Task: estimate the SevenNet-0 (machine-learned potential) result for NbBi2LiO6 (P21/c).
Answer: average volume per atom 13.2 A^3/atom

Task: estimate the MACE-MPA-0 (machine-learned potential) result for Hg3MgS4 (R3m) (-1% strain applied along the [1-100] axis).
Answer: average volume per atom 26.1 A^3/atom

Q: What does r2SCAN meta-GGA give for Al4MgCa (F-43m)?
A: The density of electronic states g(E) within roughly 0.2 eV on either side of the Fermi level is 0.392 states/eV per atom, the polycrystalline shear modulus in the Voigt-Reuss-Hill approximation is 28.70 GPa, the VRH Young's modulus is 74.87 GPa, the c11 is 108.5 GPa, the c12 is 41.41 GPa and the c44 is 25.84 GPa.

Q: What does HSE06 hybrid DFT give for RhAgNa2Cl6 (Fm-3m)?
A: The calculated direct band gap is 2.361 eV and the hole effective mass (harmonic mean over directions) is 2.272 mₑ.

Task: estimate the rev-vdW-DF2 result for Sb2S7 (P-1) (remark: doubtful).
Answer: hole effective mass (harmonic mean over directions) 1.419 mₑ

Q: What does r2SCAN meta-GGA give for SnNiAu (P-62m) (ε_biax = +0.8% in the (11-20) plane)?
A: The a is 7.415 Å, the cell parameter along the c axis is 3.228 Å, the ρ_calc is 12.26 g/cm3, the average nearest-neighbor distance ⟨d_NN⟩ is 2.653 Å, the minimum first-shell distance around Sn is 2.595 Å and the longest center-to-vertex distance in the Sn coordination polyhedron is 3.228 Å.

Task: estimate the r2SCAN meta-GGA result for RhCaO6Br (P312) (in the SrRhO6Br lattice).
Answer: average nearest-neighbor distance ⟨d_NN⟩ 1.970 Å and mean bond length between the Ca site and its 6 nearest neighbours 2.474 Å

Q: What does MACE-MPA-0 (machine-learned potential) give for ZrSrSb2 (R-3m)?
A: The average volume per atom is 30.6 A^3/atom.

Task: estimate the HSE06 hybrid DFT result for ε-FeSi (P213).
Answer: average volume per atom 10.5 A^3/atom

Task: estimate the SCAN result for MnGa2 (P4/mmm) (remark: doubtful: it includes the strain energy of another functional's geometry).
Answer: heat of formation -0.18 eV atom⁻¹

Task: estimate the HSE06 hybrid DFT result for GaHf3C (Pm-3m).
Answer: heat of formation -0.54 eV atom⁻¹

Task: estimate the HSE06 hybrid DFT result for PtHfCa4O8 (P2/m).
Answer: onset energy of strong light absorption (abs. coeff. 10/μm) 5.035 eV, optical reflectance for 589 nm light 11.75 %, 589 nm refractive index 2.043, 589 nm extinction coefficient 0.000, 193 nm refractive index 2.249 and 193 nm extinction coefficient 0.793

Task: estimate the MACE-MPA-0 (machine-learned potential) result for Hg6S3Se2Te (R3m).
Answer: c44 11.53 GPa, ν_H 0.354, speed of sound (longitudinal, polycrystalline) 2.839 km s⁻¹, transverse sound velocity v_t of the polycrystalline aggregate 1.348 km s⁻¹ and Debye temperature from elastic wave velocities 145.2 K

Q: What does r2SCAN+SOC give for Rh2Pt7 (P-31m)?
A: The density of electronic states g(E) within roughly 0.2 eV on either side of the Fermi level is 1.629 states/eV per atom.

Q: What does PET-OMAD-S (machine-learned potential) give for In2NiCu2Ag3 (R3m)?
A: The average volume per atom is 15.5 A^3/atom.

Q: What does G0W0+BSE give for ZnHF (Pmn21) (on the lattice of MgHF)?
A: The electron–hole binding energy of the lowest direct excitonic state is 0.609 eV, the lowest bright exciton energy is 3.921 eV, the onset energy of strong light absorption (abs. coeff. 10/μm) is 3.767 eV, the optical reflectance for 589 nm light is 13.42 % and the 589 nm refractive index is 2.156.

Task: estimate the HSE06 hybrid DFT result for Dy2CuGa (P4/mmm) (-0.75% uniaxial strain along [001]) (remark: not the ground state).
Answer: average volume per atom 22.0 A^3/atom

Task: estimate the LAK result for Rh3Mn2In (P4/mmm) (+1.6% [001] uniaxial strain, lateral dimensions fixed).
Answer: density of electronic states g(E) within roughly 0.2 eV on either side of the Fermi level 0.617 states/eV per atom, spin polarisation of the electronic states near the Fermi level 36.33 %, maximum atom-resolved spin moment 4.017 Bohr magnetons, E_strain 2.515 meV atom⁻¹ and uniaxial stress (tension positive) 3.417 GPa

Q: What does MACE-MPA-0 (machine-learned potential) give for W4Ti (Fmmm)?
A: The lowest optical-branch frequency at the BZ center (negative for an imaginary mode) is 71.90 cm^-1.

Task: estimate the HSE06+D3 result for C6F4I2 (P21/c) (at 0.5 GPa).
Answer: longest center-to-vertex distance in the C coordination polyhedron 1.385 Å and dilatation ΔV/V -5.581 %

Q: What does DFT (PBEsol) give for MnGaGe (P4/nmm) (spins alternating (100) planes)?
A: The density of electronic states g(E) within roughly 0.4 eV on either side of the Fermi level is 0.757 states/eV per atom, the maximum atom-resolved spin moment is 2.253 Bohr magnetons and the energy difference ΔE with respect to the ferromagnetically initialised state is 132.1 meV per Mn atom.
In experiments on MnGaGe (Cu2Sb type, P4/nmm), the ordered moment is 1.66 μB (for Mn, M(I) site).

Task: estimate the OFR2 result for Fe2Si (P-3m1).
Answer: density of electronic states g(E) within roughly 0.2 eV on either side of the Fermi level 0.473 states/eV per atom, spin polarisation of the electronic states near the Fermi level 76.00 % and maximum atom-resolved spin moment 2.576 Bohr magnetons

Q: What does DFT (PBEsol) give for Cd2SSe (Pmmn) (remark: doubtful)?
A: The density of electronic states g(E) within roughly 0.2 eV on either side of the Fermi level is 0.216 states/eV per atom.

Task: estimate the PET-MAD-S 1.6 (machine-learned potential) result for ZrNb2C2 (Immm).
Answer: lowest optical-branch frequency at the BZ center (negative for an imaginary mode) 168.3 cm^-1

Task: estimate the vdW-DF-C09 result for ZnFe2Hf2 (Immm).
Answer: density of electronic states g(E) within roughly 0.2 eV on either side of the Fermi level 0.736 states/eV per atom

Task: estimate the DFT (PBEsol) result for SnHf3Cd4O12 (P-1) (-3% strain applied along the [001] axis).
Answer: onset energy of strong light absorption (abs. coeff. 10/μm) 3.720 eV, optical reflectance for 589 nm light 16.75 %, 589 nm refractive index 2.385, 589 nm extinction coefficient 0.001, 193 nm refractive index 2.394 and 193 nm extinction coefficient 1.415

Task: estimate the HSE06+D3(BJ) result for C12H18Cd2Cl4N6Se2 (P-1).
Answer: heat of formation -0.24 eV atom⁻¹

Task: estimate the r2SCAN meta-GGA result for CuBa2As2 (Cmc21).
Answer: ρ_calc 5.116 g/cm3, average nearest-neighbor distance ⟨d_NN⟩ 2.758 Å, a 4.281 Å, lattice constant b 18.23 Å, cell parameter along the c axis 8.119 Å and mean bond length between the Cu site and its 4 nearest neighbours 2.666 Å

Task: estimate the PET-OMat-S (machine-learned potential) result for WVTa4 (Pmmm).
Answer: average volume per atom 17.1 A^3/atom

Task: estimate the DFT (PBEsol) result for Mo4WNb5 (P4/mmm).
Answer: c33 403.7 GPa, c44 65.71 GPa, ν_H 0.336, speed of sound (longitudinal, polycrystalline) 5.785 km s⁻¹, transverse sound velocity v_t of the polycrystalline aggregate 2.872 km s⁻¹ and Debye temperature from elastic wave velocities 378.2 K

Q: What does HSE06 hybrid DFT give for Rh5Os4 (I4/mmm)?
A: The average volume per atom is 13.6 A^3/atom.

Q: What does r2SCAN meta-GGA give for ScTi2N (R3m)?
A: The density of electronic states g(E) within roughly 0.2 eV on either side of the Fermi level is 0.866 states/eV per atom and the Fermi velocity averaged over the Fermi surface is 1.981 10⁵ m/s.